First-principles data

formula	symmetry	method	remark	energy of mixing from Cu2AgSn and Au2AgSn in the Fm-3m structure [meV/atom]
Cu7AuAg4Sn4	P-43m	optB88-vdW	doubtful: it includes the strain energy of another functional's geometry	9.266